Calculated properties

rock-salt HoN was studied in vdW-DF2, where its E_f equals -1.82 eV/atom. In experiments on HoN (Fm-3m), the formation enthalpy is -356 kJ/mol (rock salt).
RbBO2 [R-3c] was studied in PET-OMat (a learned potential that was trained on PBE), at its own relaxed structure and not DFT's, where its E_f equals -2.27 eV/atom. Experimentally, RbBO2 (R-3c) has a formation enthalpy of -971 kJ/mol, or -2.516 eV/atom (298 K).
Within r²SCAN, wurtzite CuH is found to have an E_f of 0.12 eV/atom. Experimentally, CuH (P63mc) has a formation enthalpy of 5.1 kcal/mol (298 K).
olivine Tm2ZnS4 was studied in PBE+D3, where its E_f equals -1.76 eV/atom.
Within BEEF-vdW, AlBr3 [P21/c] is found to have an E_f of -1.14 eV/atom. In experiments on it, the formation enthalpy is -516 kJ/mol, or -1.34 eV/atom (298 K).
Within optB86b-vdW, carlinite (Tl2S) is found to have an E_f of -0.36 eV/atom. Experiment gives Tl2S (anti-CdI2 type) a formation enthalpy of -97 kJ/mol, or -0.335 eV/atom.
Within r2SCANh, ferroelectric Sn2P2S6 is found to have an E_f of -0.42 eV/atom.
Within rev-vdW-DF2, orthorhombic IrSi is found to have an E_f of -0.65 eV/atom. When it is measured, the formation enthalpy is -134 kJ/mol, or -0.694 eV/atom (298 K).
orthorhombic ZnSb [Pbca] was studied in LAK, where its E_f equals -0.09 eV/atom. In the lab, ZnSb (Pbca) shows a formation enthalpy of -4.552 kcal/mol (298 K).
Within PBE+D3, zircon-type ScPO4 [I4_1/amd] is found to have an E_f of -2.95 eV/atom.
PdTe2 [P-3m1] was studied in r2SCAN+rVV10, where its E_f equals -0.35 eV/atom. Experiment gives PdTe2 (P-3m1) a formation enthalpy of -75.75 kJ/mol, or -0.2617 eV/atom (298.15 K, solution calorimetry).
Within vdW-DF-cx, szomolnokite (FeSO4·H2O) is found to have an E_f of -1.20 eV/atom. Experiment gives it a formation enthalpy of -1243.7 kJ/mol for FeSO4(H2O) (298 K).